Simulation summary

Ga on Hf's site near the interface of amorphous HfO2 on amorphous InGaZn4O7, 6.0 Å into the amorphous HfO2 from interface 2, at a site bonded to 6 O
functional: r²SCAN
remark: one site in one model; shallow levels aren't counted
lowest-formation-energy charge state with the Fermi level at the valence band edge of amorphous InGaZn4O7: 1 e
stable charge state at the CBM of amorphous InGaZn4O7: -1 e